tetragonal Zn2SSe (space group No. 115), neutral Li_i defect, 32-atom cell, μi = μi(pure element)
functional: DFT-PBE
formation energy: 0.54 eV

Si4Ge3C (space group P-43m), neutral Si vacancy, 32-atom cell, from the pure elements
functional: PET-OMat-S (machine-learned potential)
formation energy: 1.27 eV